Computed values

DFT-r2SCAN run on antipolar orthorhombic (Pbca) HfO2 with Ca on 3.12% of the cation sites and compensating vacancies on 1.56% of the O sites, clamped to the polar phase's (001) plane at -1% biaxial strain, in its own lowest orientation, one quasi-random Hf31CaO63 cell (remark: not checked against measurements) finished: energy relative to the polar Pca21 film = -20.2 meV per formula unit
DFT-PBEsol run on vacancy-compensated Gd-doped ZrO2 in the antipolar Pbca structure, 6.25% Gd on cation sites, 1.56% V_O on O sites, coherent with the (111) plane of the polar phase at -2% biaxial strain, in its own most stable orientation, one SQS supercell (Zr30Gd2O63) (remark: not checked against measurements; the polar phase is strongly distorted) finished: energy relative to the polar Pca21 film = -0.7 meV per formula unit
HSE06 on r2SCAN+rVV10 geometries run on Mg-doped monoclinic Hf0.5Zr0.5O2 (P21/c) with Mg on 3.12% of cation sites and charge-compensating vacancies on 1.56% of O sites, coherent with the (111) plane of the polar phase at -2% biaxial strain, in its own most stable orientation, one SQS supercell (Zr16Hf15MgO63) (remark: not checked against measurements; the monoclinic phase is strongly distorted) finished: energy relative to the polar Pca21 film = -15.9 meV per formula unit
DFT-r2SCAN run on Gd-doped monoclinic Hf0.5Zr0.5O2 (P21/c) with Gd on 6.25% of cation sites and charge-compensating vacancies on 1.56% of O sites, coherent with the (001) plane of the polar phase at -2% biaxial strain, in its own most stable orientation, one SQS supercell (Hf15Zr15Gd2O63) (remark: not checked against measurements) finished: energy relative to the polar Pca21 film = -25.4 meV per formula unit
DFT (LDA) run on polar orthorhombic HfO2 (space group 29) with cation-site Sr at 3.12% and compensating O vacancies on 1.56% of the O sublattice, coherent with the (001) plane of the polar phase at -1% biaxial strain, in its own most stable orientation, one SQS supercell (Hf31SrO63) (remark: not checked against measurements) finished: energy relative to the polar Pca21 film = 0.0 meV per formula unit
DFT (LDA) run on noncentrosymmetric orthorhombic Pca2₁ polymorph of Hf0.5Zr0.5O2, coherent with the (001) plane of the polar phase at +2% biaxial strain, in its own most stable orientation, one SQS supercell (Hf16Zr16O64) (remark: not checked against measurements) finished: energy relative to the polar Pca21 film = -10.4 meV per formula unit
DFT-r2SCAN run on Pca2₁ Hf0.5Zr0.5O2 with 6.25% Ge on the cation sites, coherent with the (111) plane of the polar phase at -1% biaxial strain, in its own most stable orientation, one SQS supercell (Hf15Zr15Ge2O64) (remark: not checked against measurements) finished: energy relative to the polar Pca21 film = 0.0 meV per formula unit
r2SCAN+rVV10 run on P42/nmc-phase ZrO2 (tetragonal), on a (001) polar-phase template at +1% epitaxial strain, each phase in its own minimum-energy orientation (remark: this method missed its lab check) finished: energy relative to the polar Pca21 film = 36.4 meV per formula unit
DFT (LDA) run on polar orthorhombic (Pca21) ZrO2 with Y on 6.25% of the cation sites and compensating vacancies on 1.56% of the O sites, clamped to the polar phase's (001) plane at -3% biaxial strain, in its own lowest orientation, one quasi-random Zr30Y2O63 cell (remark: not checked against measurements) finished: energy relative to the polar Pca21 film = -61.2 meV per formula unit
DFT (LDA) run on antipolar Pbca phase of Hf0.5Zr0.5O2 with 6.25% Ti substitution on the cation sublattice, coherent with the (111) plane of the polar phase at +2% biaxial strain, in its own most stable orientation, one SQS supercell (Hf15Zr15Ti2O64) (remark: not checked against measurements) finished: energy relative to the polar Pca21 film = -0.6 meV per formula unit
DFT (LDA) run on vacancy-compensated La-doped Hf0.5Zr0.5O2 in the antipolar Pbca structure, 6.25% La on cation sites, 1.56% V_O on O sites, coherent with the (001) plane of the polar phase at +2% biaxial strain, in its own most stable orientation, one SQS supercell (Hf15Zr15La2O63) (remark: not checked against measurements) finished: energy relative to the polar Pca21 film = -20.7 meV per formula unit
DFT-PBEsol run on vacancy-compensated Al-doped HfO2 in the antipolar Pbca structure, 6.25% Al on cation sites, 1.56% V_O on O sites, coherent with the (001) plane of the polar phase at -1% biaxial strain, in its own most stable orientation, one SQS supercell (Hf30Al2O63) (remark: not checked against measurements) finished: energy relative to the polar Pca21 film = -6.7 meV per formula unit
HSE06 on r2SCAN+rVV10 geometries run on vacancy-compensated Y-doped Hf0.5Zr0.5O2 in the antipolar Pbca structure, 6.25% Y on cation sites, 1.56% V_O on O sites, coherent with the (111) plane of the polar phase at +2% biaxial strain, in its own most stable orientation, one SQS supercell (Hf15Zr15Y2O63) (remark: not checked against measurements) finished: energy relative to the polar Pca21 film = -2.0 meV per formula unit
DFT-PBEsol run on polar orthorhombic (Pca21) HfO2 with Mg on 3.12% of the cation sites and compensating vacancies on 1.56% of the O sites, clamped to the polar phase's (111) plane at 0% biaxial strain, in its own lowest orientation, one quasi-random Hf31MgO63 cell (remark: not checked against measurements) finished: energy relative to the polar Pca21 film = 0.0 meV per formula unit
DFT-PBEsol run on Pbcn-phase HfO2 with Ce substituting 6.25% of the cations, coherent with the (111) plane of the polar phase at +2% biaxial strain, in its own most stable orientation, one SQS supercell (Hf30Ce2O64) (remark: not checked against measurements) finished: energy relative to the polar Pca21 film = 46.4 meV per formula unit
HSE06 on r2SCAN+rVV10 geometries run on vacancy-compensated Ca-doped ZrO2 in the antipolar Pbca structure, 3.12% Ca on cation sites, 1.56% V_O on O sites, coherent with the (111) plane of the polar phase at -3% biaxial strain, in its own most stable orientation, one SQS supercell (Zr31CaO63) (remark: not checked against measurements) finished: energy relative to the polar Pca21 film = -16.3 meV per formula unit
DFT (LDA) run on tetragonal (P42/nmc) HfO2, clamped to the polar phase's (111) plane at -3% biaxial strain, in its own lowest orientation (remark: the same calculation in r2SCAN+rVV10 missed its lab check; the tetragonal cell is distorted, and is tetragonal only on average) finished: energy relative to the polar Pca21 film = -5.9 meV per formula unit
DFT (LDA) run on Pca2₁ ZrO2 with 6.25% Ce on the cation sites, coherent with the (111) plane of the polar phase at -1% biaxial strain, in its own most stable orientation, one SQS supercell (Zr30Ce2O64) (remark: not checked against measurements) finished: energy relative to the polar Pca21 film = 0.0 meV per formula unit
r2SCAN+rVV10 run on polar orthorhombic ZrO2 (space group 29) with cation-site Ba at 3.12% and compensating O vacancies on 1.56% of the O sublattice, coherent with the (111) plane of the polar phase at -1% biaxial strain, in its own most stable orientation, one SQS supercell (Zr31BaO63) (remark: not checked against measurements) finished: energy relative to the polar Pca21 film = 0.0 meV per formula unit
r2SCAN+rVV10 run on Sc-doped tetragonal (P42/nmc) ZrO2 with Sc on 6.25% of cation sites and compensating vacancies on 1.56% of O sites, coherent with the (001) plane of the polar phase at -1% biaxial strain, in its own most stable orientation, one SQS supercell (Zr30Sc2O63) (remark: this method missed its lab check) finished: energy relative to the polar Pca21 film = 9.1 meV per formula unit
DFT (LDA) run on polar orthorhombic (Pca21) Hf0.5Zr0.5O2 with Al on 6.25% of the cation sites and compensating vacancies on 1.56% of the O sites, clamped to the polar phase's (001) plane at 0% biaxial strain, in its own lowest orientation, one quasi-random Hf15Zr15Al2O63 cell (remark: not checked against measurements) finished: energy relative to the polar Pca21 film = 0.0 meV per formula unit
HSE06 on r2SCAN+rVV10 geometries run on polar orthorhombic (Pca21) Hf0.5Zr0.5O2 with Ca on 3.12% of the cation sites and compensating vacancies on 1.56% of the O sites, clamped to the polar phase's (111) plane at -3% biaxial strain, in its own lowest orientation, one quasi-random Zr16Hf15CaO63 cell (remark: not checked against measurements) finished: energy relative to the polar Pca21 film = -0.5 meV per formula unit
HSE06 on r2SCAN+rVV10 geometries run on antipolar orthorhombic (Pbca) Hf0.5Zr0.5O2 with Ce on 6.25% of the cation sites, clamped to the polar phase's (111) plane at -2% biaxial strain, in its own lowest orientation, one quasi-random Hf15Zr15Ce2O64 cell (remark: not checked against measurements) finished: energy relative to the polar Pca21 film = -8.5 meV per formula unit
DFT (LDA) run on Si-doped t-ZrO2 (P42/nmc, 6.25% Si on cation sites), coherent with the (001) plane of the polar phase at -2% biaxial strain, in its own most stable orientation, one SQS supercell (Zr30Si2O64) (remark: the same calculation in r2SCAN+rVV10 missed its lab check) finished: energy relative to the polar Pca21 film = -54.3 meV per formula unit
HSE06 on r2SCAN+rVV10 geometries run on Ga-doped monoclinic Hf0.5Zr0.5O2 (P21/c) with Ga on 6.25% of cation sites and charge-compensating vacancies on 1.56% of O sites, coherent with the (001) plane of the polar phase at 0% biaxial strain, in its own most stable orientation, one SQS supercell (Hf15Zr15Ga2O63) (remark: not checked against measurements) finished: energy relative to the polar Pca21 film = -47.3 meV per formula unit
HSE06 on r2SCAN+rVV10 geometries run on polar Pca2₁ ZrO2 with cation-site fractions of 6.25% Y and 6.25% Nb, coherent with the (001) plane of the polar phase at 0% biaxial strain, in its own most stable orientation, one SQS supercell (Zr28Y2Nb2O64) (remark: not checked against measurements) finished: energy relative to the polar Pca21 film = 0.0 meV per formula unit
DFT-r2SCAN run on antipolar Pbca phase of ZrO2 with 6.25% Ti substitution on the cation sublattice, coherent with the (001) plane of the polar phase at -2% biaxial strain, in its own most stable orientation, one SQS supercell (Zr30Ti2O64) (remark: not checked against measurements) finished: energy relative to the polar Pca21 film = -24.7 meV per formula unit
r2SCAN+rVV10 run on scandium-doped o-Hf0.5Zr0.5O2 (Pbcn), dopant content 6.25% of cation sites, compensating oxygen-vacancy content 1.56% of oxygen sites, coherent with the (001) plane of the polar phase at -3% biaxial strain, in its own most stable orientation, one SQS supercell (Hf15Zr15Sc2O63) (remark: not checked against measurements) finished: energy relative to the polar Pca21 film = 44.2 meV per formula unit
HSE06 on r2SCAN+rVV10 geometries run on antipolar orthorhombic (Pbca) ZrO2 with Mg on 3.12% of the cation sites and compensating vacancies on 1.56% of the O sites, clamped to the polar phase's (111) plane at +1% biaxial strain, in its own lowest orientation, one quasi-random Zr31MgO63 cell (remark: not checked against measurements) finished: energy relative to the polar Pca21 film = 2.9 meV per formula unit
HSE06 on r2SCAN+rVV10 geometries run on tetragonal (P42/nmc) HfO2 with Ti on 6.25% of the cation sites, clamped to the polar phase's (001) plane at -3% biaxial strain, in its own lowest orientation, one quasi-random Hf30Ti2O64 cell (remark: the same calculation in r2SCAN+rVV10 missed its lab check; the tetragonal cell is distorted, and is tetragonal only on average) finished: energy relative to the polar Pca21 film = 5.1 meV per formula unit
HSE06 on r2SCAN+rVV10 geometries run on Pca2₁ HfO2 with 6.25% Si on the cation sites, coherent with the (111) plane of the polar phase at +1% biaxial strain, in its own most stable orientation, one SQS supercell (Hf30Si2O64) (remark: not checked against measurements) finished: energy relative to the polar Pca21 film = 0.0 meV per formula unit
DFT-r2SCAN run on monoclinic (P21/c) HfO2 with uncompensated vacancies on 3.12% of the O sites, clamped to the polar phase's (111) plane at -2% biaxial strain, in its own lowest orientation, Hf32O62 cell (remark: not checked against measurements; the monoclinic phase is strongly distorted) finished: energy relative to the polar Pca21 film = -3.4 meV per formula unit